Simulation summary

## Si(100)-(2×1) surface with every surface dimer terminated by one H per atom, etch step (*Si)2(*SiH)SiF + HF(g) + HF(g) → (*Si)2SiF2 + *SiH2 + HF(g) (HF breaking the Si-Si dimer bond, with a second HF as the proton's relay), A = 1.18 nm² per surface cell
HSE06-D3(BJ)//r²SCAN+rVV10 results
remark: not checked against measurements; a better way to the gas may need less; other bonds change too; the product probably lies well above its usual form
product desorption energy: 0.34 eV

## (101) surface of α-cristobalite SiO<sub>2</sub> with a single-silanol density of 4.9 nm⁻², etch step (*O)3Si(CH3) + HF(g) + H2O(g) → (*O)2SiF(CH3) + *OH + H2O(g) (HF breaking the Si-O back bond, with H2O as the proton's relay), 1.63 nm² slab model
HSE06-D3(BJ)//r²SCAN+rVV10 results
remark: not checked against measurements; a better way to the gas may need less
desorption energy of the gas-phase product: 0.37 eV

## H-covered Si(001)-2×1, with its top two layers of Ge, reaction H* + H* → H2(g) (recombinative desorption; both atoms leave one Ge atom) with both atoms from the first of two neighbouring top atoms that aren't dimerised (GeH-H and GeH-H), lateral cell area of 2.36 nm²
r²SCAN+rVV10 results
remark: not checked against measurements; includes a rearrangement after desorption
desorption energy of the gaseous product: -0.22 eV

## β-Si<sub>3</sub>N<sub>4</sub>(0001) surface with 6.0 NH<sub>2</sub>/nm² and 6.0 NH/nm², reaction N-H* + HfCp(NMe2)3 → N-Hf(C5H5)(NMe2)2* + HNMe2 (first ligand exchange), lateral cell area of 1.50 nm²
ωB97M-V//r²SCAN+rVV10 results
remark: not checked against measurements; includes a rearrangement after desorption
desorption energy of the gaseous product: -0.36 eV